Simulation summary

Within DFT (r2SCAN), YbCo2 [Fd-3m] is found to have a magnetic moment on the ytterbium atom of 0.10 μB and a magnetic moment on the cobalt atom of 1.72 μB.